Ga6AlN3As4 (R3m), +2% biaxial strain in the (0001) plane
functional: r2SCAN+D3(BJ)
energy relative to the unstrained cell: 8.423 meV/atom
mean in-plane stress, positive in tension: 3.720 GPa

ordered Ta0.5Nb0.5C (P-6m2), -1.5% biaxial strain in the (0001) plane
functional: PET-MAD-S 1.6 (machine-learned potential)
energy relative to the unstrained cell: 7.701 meV/atom
mean in-plane stress, positive in tension: -7.166 GPa

CaPb2Zr3O9 (Amm2), +2% uniaxial strain along [010]
functional: GGA-PBEsol
energy relative to the unstrained cell: 3.152 meV/atom
uniaxial stress, positive in tension: 3.604 GPa

Cd5S2SeTe2 (I-4m2), +2.4% uniaxial strain along [001], other dimensions held
functional: SevenNet-l3i5 (machine-learned potential)
energy relative to the unstrained cell: 2.862 meV/atom
uniaxial stress, positive in tension: 1.232 GPa